Task: estimate the DFT (LDA) result for monoclinic Au-Ag compound Au3Ag2 (space group C2/m, monoclinic).
Answer: density of states within about 0.2 eV of the Fermi level 0.258 states/eV per atom

Task: estimate the DFT-PBEsol result for monoclinic AuAsTe4 (space group C2/m, monoclinic) (uniaxial [100] strain of -1.5%).
Answer: density of states within about 0.2 eV of the Fermi level 0.465 states/eV per atom, energy relative to the unstrained cell 0.676 meV/atom and uniaxial stress, positive in tension -0.608 GPa

Task: estimate the DFT (LDA) result for orthorhombic Mo-Cu-Al compound Mo3CuAl2 (space group Amm2, orthorhombic).
Answer: density of states within about 0.2 eV of the Fermi level 0.767 states/eV per atom

Q: What does DFT-HSE06 give for tetragonal Nb-Mo-Ru compound Nb2MoRu (space group P4/mmm, tetragonal)?
A: The density of states within about 0.2 eV of the Fermi level is 0.262 states/eV per atom and the mean Fermi velocity is 8.306 10⁵ m/s.